Crystal	Space group	System	Method	Mean distance from Si to 4 N neighbours (for the defect's Si) [Å]
BN	F-43m	Mg on B's site next to Si on B's site, charge 0, C1 but nearly Cs symmetry	HSE06 at r²SCAN's lattice	1.674